Q: What does PBEsol on HSE06 geometries give for a defect pair of Hf at the La position and Sr at the La position (Hf_{La}–Sr_{La}) in A-type La2O3 (charge +1, spin 1/2, about C1 symmetry, nucleus: Sr with 6 O at 2.41 to 2.76 Å, part of the defect, 5.46 Å from the atom with the most spin) (remark: a lower, rearranged state exists; the isotropic part lacks core polarization)?
A: The isotropic HFC of ⁸⁷Sr is 0.15 MHz and the axial part (A∥ − A_iso)/2 of the ⁸⁷Sr hyperfine interaction is -0.02 MHz.

Q: What does HSE06-D3(BJ)//r2SCAN+rVV10 with a ωB97M-V cluster correction give for the reaction O-GeH3* + NH3 → O-GeH2(NH2)* + H2 (co-reactant's ligand exchange; following O-H* + Ge2H6 → O-GeH3* + GeH4; the grafted Ge is bonded to one O of the surface; GeH3 = germyl) on SiO2(101) (α-cristobalite, 4.9 single silanols/nm²) (1.63 nm² cell) (remark: not checked against measurements)?
A: The pre-reaction adsorption energy (negative = energetically favorable) is -0.65 eV, the E(separated products) − E(separated reactants) is -0.31 eV, the reaction energy from isolated reactants to adsorbed products (before desorption) is -0.37 eV and the volatile by-product desorption energy is 0.06 eV.